## PbCa6Sr in P4/mmm, neutral Pb interstitial, 32-atom supercell, referenced to the pure elements
PET-OMat-S (machine-learned potential) results
E_f: -0.76 eV

## HfSr2O4 in P4_2/ncm, neutral missing O atom (site 3 of 3), 28-atom supercell, referenced to the pure elements
PBE results
remark: doubtful: it includes the strain energy of another functional's geometry
E_f: 6.67 eV

## lithium gallium telluride in R3m, neutral missing Te atom (next to 3 Ga and 1 Li), 28-atom supercell, referenced to the pure elements
AM05 results
remark: doubtful: it includes the strain energy of another functional's geometry
E_f: 2.87 eV

## LiBSiO4 in I-4, neutral O interstitial, 35-atom supercell, referenced to the pure elements
PBEsol results
E_f: 2.09 eV

## Ta4C3 in R3m, neutral O in an interstitial position, 28-atom supercell, C-rich conditions
PBE results
E_f: -2.31 eV

## VAlC2 in P3m1, neutral Al antisite on the vanadium site (5-fold site), 32-atom supercell, referenced to the pure elements
PBEsol results
remark: doubtful: it includes the strain energy of another functional's geometry
E_f: 0.94 eV

## MgAg in P3m1, neutral Mg vacancy (site 2 of 6), 48-atom cell, Mg-rich
PET-OMAD-S (machine-learned potential) results
E_f: 0.95 eV

## NbTi3Si4 in Pmmm, neutral Si vacancy (site 2 of 2), 32-atom cell, from the pure elements
PBE results
remark: doubtful: it includes the strain energy of another functional's geometry
E_f: 1.90 eV

## aluminum nitride, neutral N interstitial, 36-atom supercell at -0.5% equibiaxial strain parallel to (0001), N-rich growth conditions
MACE-MPA-0+D3(BJ) (machine-learned potential) results
E_f: 3.92 eV

## cubic cobalt(II,III) oxide, neutral N in an interstitial position, 28-atom supercell, Co-rich conditions
MS2 results
remark: doubtful: it includes the strain energy of another functional's geometry
E_f: 4.39 eV

## ordered Sn0.125Ge0.75Si0.125 in P3m1, neutral Ge antisite on the Sn site, 32-atom supercell, referenced to the pure elements
MACE-MPA-0 (machine-learned potential) results
E_f: -0.18 eV

## L12 FePt3, neutral missing Pt atom, 32-atom supercell, Fe-rich conditions
revPBE results
remark: doubtful: it includes the strain energy of another functional's geometry
E_f: 0.79 eV

## spinel CdIn2O4 in Fd-3m, neutral In interstitial, 28-atom cell, from the pure elements
PBE+D3(BJ) results
remark: doubtful: it includes the strain energy of another functional's geometry
E_f: 2.81 eV

## Mo2NbCN2 in P3m1, neutral N interstitial, 24-atom supercell, referenced to the pure elements
PBE results
E_f: 3.62 eV

## ruthenium diboride in Pmmn, neutral H in an interstitial position, 24-atom supercell, B-rich conditions
r2SCAN results
E_f: 1.65 eV

## InSc2YN4 in C2/m, neutral missing N atom (next to 2 In, 3 Sc and 1 Y), 32-atom supercell, referenced to the pure elements
SevenNet-l3i5 (machine-learned potential) results
E_f: 2.09 eV

## ordered Sn0.25Ge0.75 in P6_3mc, neutral F in an interstitial position, 32-atom supercell, Ge-rich conditions
SevenNet-0 (machine-learned potential) results
E_f: -2.35 eV

## Mg2Zn3O5 in R3m, neutral O vacancy (site 4 of 5), 30-atom cell, from the pure elements
SevenNet-0 (machine-learned potential) results
E_f: 4.89 eV

## ordered SnS0.5Se0.5 in Pmn2_1, neutral missing Se atom, 32-atom supercell, referenced to the pure elements
LDA results
remark: doubtful: it includes the strain energy of another functional's geometry
E_f: 2.45 eV

## Y2Sc2InN5 in C2/m, neutral N vacancy (next to 2 Sc and 4 Y), 30-atom cell, from the pure elements
PW91 results
remark: doubtful: it includes the strain energy of another functional's geometry
E_f: 3.73 eV

## TiSnSe4 in P-3m1, neutral Sn vacancy, 24-atom cell, from the pure elements
LDA results
remark: doubtful: it includes the strain energy of another functional's geometry
E_f: 3.75 eV

## Sc2InAl2N5 in Cm, neutral Al vacancy (6-fold site), 30-atom cell, from the pure elements
SevenNet-l3i5 (machine-learned potential) results
E_f: 5.32 eV

## CoNiSi4 in P4/mmm, neutral Si interstitial, 24-atom cell, from the pure elements
PET-OMat-S (machine-learned potential) results
E_f: 3.62 eV

## ordered In0.25Ga0.75Se in P3m1, neutral Se interstitial, 32-atom supercell, referenced to the pure elements
rev-vdW-DF2 results
remark: doubtful: it includes the strain energy of another functional's geometry
E_f: 0.60 eV

## InAlP2 in P3m1, neutral In vacancy (site 1 of 2), 32-atom cell, from the pure elements
PBE+D4 results
remark: doubtful
E_f: 3.66 eV

## ZnMgSi2N4 in Pc, neutral Zn antisite on the Mg site, 32-atom supercell, referenced to the pure elements
LDA results
remark: doubtful: it includes the strain energy of another functional's geometry
E_f: 1.56 eV

## GaIn2As3 in I-4m2, neutral As interstitial, 30-atom supercell, referenced to the pure elements
PBEsol results
E_f: 2.47 eV

## B2 RuAl in Pm-3m, neutral H interstitial, 32-atom cell, Ru-rich
PBEsol results
E_f: 0.20 eV

## Ge2SiN4 in Cc, neutral Si antisite on the Ge site (site 2 of 2), 28-atom supercell, referenced to the pure elements
r2SCAN results
E_f: -2.60 eV

## Al5CuNbTi in P4/mmm, neutral Nb antisite on the Ti site, 32-atom supercell, referenced to the pure elements
PBEsol results
E_f: 0.02 eV

## GaIn5P6 in P-4m2, neutral missing P atom (site 1 of 3), 24-atom supercell, referenced to the pure elements
LDA results
remark: doubtful: it includes the strain energy of another functional's geometry
E_f: 2.77 eV

## Al3Ga2ScN6 in C2/m, neutral missing N atom (site 2 of 2), 36-atom supercell, referenced to the pure elements
r2SCAN+SOC results
remark: doubtful: it includes the strain energy of another functional's geometry
E_f: 4.50 eV